Calculated properties

| compound | space group | case | method | remark | result | measured |
|---|---|---|---|---|---|---|
| AlIn3C2O2 | P3m1 | - | HSE06 | - | calculated band gap 0.00 eV | - |
| FH2K9Te3 | P-3m1 | - | HSE06@PBE | - | calculated largest eigenvalue gap in the neighborhood of the Fermi level 3.907 eV; calculated energy separation between the highest filled and lowest empty states 3.907 eV | - |
| O8PtRu3 | Cmmm | - | PBEsol | - | lattice parameter a 6.326 Å; b 6.354 Å; unit-cell parameter c 6.226 Å | - |
| BaNi2P2(1 0 0) slab | I4/mmm | 7.9 Å film | PBE | - | WF 3.77 eV | - |
| AlAsGaSb | P3m1 | - | SevenNet-l3i5 (machine-learned potential) | - | bulk elastic modulus 54 GPa | - |
| rhombohedral AlBiO3(11-20) slab | R3c | 10.8 Å film | PBEsol | - | calculated minimum direct energy gap 2.420 eV | - |
| zircon-type hafnium silicate(1 1 0) slab | - | 9.4 Å film | LDA | - | calculated band gap 4.17 eV | bulk HfSiO4 (amorphous): band gap = 6.0 eV |
| Br6CaCs2Zn(1 1 0) slab | Fm-3m | 11.8 Å film | PBE | - | surface energy per unit area 0.20 J/m2 | - |
| Al4Hf2C5 | C2/m | Ta substituting for Hf, 1 in 6 | vdW-DF-cx | - | average DOS within approximately ±0.4 eV of the Fermi level 0.145 states/eV per atom | - |
| Rh2Cu3Al5 | Cm | - | PBE | - | volume 14.5 Å3/atom | - |
| NbSe3TeW | P3m1 | Ta_Nb center, 1 in 4 | PET-OMat-S (machine-learned potential) | doubtful: it includes the strain energy of another functional's geometry | ΔE_sub 0.20 eV | - |
| Co2Si2Zr(1 0 0) slab | I4/mmm | 5.6 Å film | vdW-DF2 | - | WF 4.33 eV | - |